Simulation summary

Calculations on MnO4Sc2 in Fd-3m, #227 with HSE06 yield a calculated least direct gap of 4.48 eV, a density of 4.03 g/cm³ and an energy above competing phases of 1 meV/atom.